DFT results

Task: estimate the PBEsol on r²SCAN+rVV10 geometries result for an isolated slab with 6 metal-atom layers built from bulk ferroelectric Pca21 ZrO₂ in the (100) orientation (polarization along c, 1×2 supercell, unpassivated, 1 Sn on Zr sites per 51 Å², in the surface cation layer) (remark: not checked against measurements; the doped film is only metastable).
Answer: solution energy (taking up rutile SnO2 and giving off monoclinic ZrO2) -0.073 eV per Sn and doping-induced change in the vacuum level difference (dopant-side surface minus opposite surface) -0.09 eV